First-principles data

- face-centered cubic Au, (001) surface plane, 10.2 Å film: DFT-LDA (remark: doubtful: it includes the strain energy of another functional's geometry) surface energy 1.38 J/m2; vs lab value: Au (fcc, Fm-3m): mean surface energy = 1.4 J/m²
- orthorhombic Nb2TaN3 in Amm2, W_Ta, 11.1% W: GGA-PBE density of states within about 0.4 eV of the Fermi level 0.084 states/eV per atom
- rhombohedral Zn5S2Te3 in R3m, (11-20) surface plane, 6.1 Å film: GGA-PBEsol surface energy 0.32 J/m2
- AlHf, (11-20) film, about 8 Å thick, with Mn for the outermost Al: r²SCAN net magnetic moment 0.56 μB/atom